Crystal, Space group, System, Method, Remark, Result
Zr2Pd2AlSb, I-42d, -, DFT (r2SCAN), doubtful, hole mass (harmonic mean over directions) 0.914 m_e
ZrPd9Sb2, P4/mmm, "neutral vacancy on the Pd sublattice (V_Pd) (site 3 of 4), 24-atom cell", DFT (r2SCAN), -, mean outward shift of the defect site's first shell of neighbours -0.028 Å; largest shift of a host atom 0.066 Å